Calculated properties

Q: What does DFT-r2SCAN give for the (0001) surface of sodium sulfide (Na₂S) in No. 194 (remark: may be polar)?
A: The surface energy is 0.71 J/m².

Task: estimate the DFT-r2SCAN result for the MAX-phase V₂GeC(10-12) surface.
Answer: surface energy 2.11 J/m²